Task: estimate the PBE result for CoNiSi4 [P4/mmm] (1 + 1 superlattice).
Answer: density of electronic states g(E) within roughly 0.4 eV on either side of the Fermi level 0.186 states/eV per atom

Q: What does PBEsol give for Pd [Fm-3m] (remark: doubtful)?
A: The density of electronic states g(E) within roughly 0.4 eV on either side of the Fermi level is 1.629 states/eV per atom.

Task: estimate the PBE result for AlAs [P63mc].
Answer: density of electronic states g(E) within roughly 0.4 eV on either side of the Fermi level 0.440 states/eV per atom

Q: What does rSCAN give for NiSiV6 [Pm-3] (1/1 superlattice) (remark: doubtful)?
A: The density of electronic states g(E) within roughly 0.4 eV on either side of the Fermi level is 1.096 states/eV per atom and the spin polarisation near the Fermi level is 13.31 %.

Task: estimate the WC result for Ag2InSn [P2/m] (1/1 superlattice).
Answer: density of electronic states g(E) within roughly 0.4 eV on either side of the Fermi level 0.337 states/eV per atom

Task: estimate the PBE result for AuPd2 [P-3m1].
Answer: density of electronic states g(E) within roughly 0.4 eV on either side of the Fermi level 1.019 states/eV per atom

Q: What does r2SCAN give for AgAuSc2Ta2 [Cm]?
A: The density of electronic states g(E) within roughly 0.4 eV on either side of the Fermi level is 0.610 states/eV per atom.

Task: estimate the revPBE result for GePdPtSi [P21] (2/2 superlattice).
Answer: density of electronic states g(E) within roughly 0.4 eV on either side of the Fermi level 0.289 states/eV per atom